Simulation summary

Mo((CH3)3CN)2(N(CH3)2)2 adsorbed on Mo(110) precovered with 3.4 C2H5 per nm² (1.75 nm² of surface per periodic cell) was studied in rev-vdW-DF2 (remark: the layer rearranges into a higher form than its reference, and a lower one may exist), where its shortest Mo_ads–Mo_surf distance equals 2.66 angstrom, its smallest bond length between N of the adsorbate and Mo of the surface equals 1.99 angstrom, its smallest bond length between C of the adsorbate and Mo of the surface equals 2.64 angstrom, its r_max(C–C), adsorbate-internal bonds equals 1.56 angstrom, its longest Mo–N bond in the adsorbed species equals 2.16 angstrom and its longest C–N bond in the adsorbed species equals 1.50 angstrom.